Q: What does r²SCAN give for TiGeO₄ (space group No. 113) (-0.75% biaxial strain in the (001) plane)?
A: The energy relative to the unstrained cell is 1.572 meV/atom and the mean in-plane stress, positive in tension is -2.995 GPa.

Task: estimate the LAK result for Ge₂HfZrO₆ (space group No. 123).
Answer: calculated band gap 1.9 eV

Task: estimate the PBE result for Mg2HfGeO6 (space group R3) (+0.75% biaxial strain in the (0001) plane).
Answer: strain normal to the (0001) plane -0.491 %

Q: What does PBE give for NaO (sodium peroxide) (space group No. 71) (-2.4% biaxial strain in the (010) plane)?
A: The hole mass (harmonic mean over directions) is 2.790 m_e, the energy relative to the unstrained cell is 5.361 meV/atom and the mean in-plane stress, positive in tension is -2.488 GPa.